According to PBEsol, a slab cut parallel to the (10-10) plane of CaLi$_2$ (film thickness ~11 Å) has a lattice constant a of 6.129 Å, a b-axis length of 10.01 Å, an average nearest-neighbor distance ⟨d$_{NN}$⟩ of 3.171 Å and a thickness excluding van der Waals radii of 8.773 Å.

At the PBEsol level, PdZnAl$_6$ [Pmmm, No. 47] shows a lattice constant a of 2.860 Å, a b-axis length of 5.596 Å and a c of 7.703 Å.

According to LDA, YVAs$_4$ [Pmn2$_1$, No. 31] has a lattice constant a of 3.536 Å, a b-axis length of 7.074 Å, a c of 8.560 Å, a volumetric mass density of 6.817 g cm⁻³, an average nearest-neighbor distance ⟨d$_{NN}$⟩ of 2.606 Å and a shortest interatomic contact of 2.521 Å.

According to PBE, A15 Mo$_3$Al has a lattice constant a of 4.969 Å. As measured, it has a = 4.95 Å (A15).

According to LDA, ZrSnO$_4$ [Cmmm, No. 65] has a lattice constant a of 6.752 Å, a b-axis length of 6.817 Å, a c of 3.198 Å, a volumetric mass density of 6.181 g cm⁻³, an average nearest-neighbor distance ⟨d$_{NN}$⟩ of 2.064 Å and an average distance d$_{avg}$ from Sn to the 6 nearest atoms of 2.066 Å.

According to PBEsol, Zr3Tl [Pm-3n] has a lattice constant a of 5.584 Å.

At the PBE+D3(BJ) level, 2H-PbI$_2$ ((0001) biaxial strain, ε$_∥$ = -0.75%) shows a lattice constant a of 4.524 Å and a c of 7.027 Å. Experimentally, unstrained PbI2 (P-3m1) has a = 4.54 Å.

According to PBEsol, a slab cut parallel to the (110) plane of CuCl (film thickness ~9 Å) has a lattice constant a of 3.756 Å, a b-axis length of 5.311 Å, an average nearest-neighbor distance ⟨d$_{NN}$⟩ of 2.247 Å and a thickness excluding van der Waals radii of 7.849 Å.